Simulation summary

| Crystal | Symmetry | System | Method | Remark | Mean atomic volume [Å³ per atom] |
|---|---|---|---|---|---|
| Zr$_2$TaC | No. 194 | - | SevenNet-0 (machine-learned potential) | - | 17.1 |
| HfSn3S8 | R-3m | - | GGA-PBE | - | 24.3 |
| KScHg$_2$F$_8$ | No. 8 | - | GGA-PBE | - | 22.0 |
| ordered Sn$_{0.5}$Si$_{0.25}$Ge$_{0.25}$O$_2$ | No. 1 | under biaxial strain of +1.6% in the (010) plane | GGA-PBEsol | - | 18.5 |
| WTi3Se5TeS2 | P3m1 | - | GFN1-xTB (tight binding) | doubtful: it relaxed to a cell whose proportions differ from the given one's by over 8% | 18.4 |
| ordered Zr$_{0.5}$Ti$_{0.5}$O$_2$ | No. 13 | under biaxial strain of -2.4% in the (001) plane | rigid-ion Morse (force field) | - | 12.7 |
| Ga5AlN6 | P31m | -0.75% biaxial strain in the (0001) plane | GGA-PBE | - | 11.4 |
| Co3NiSi8 | R-3m | +0.5% uniaxial strain along [11-20] | PET-OMAD-S (machine-learned potential) | - | 12.6 |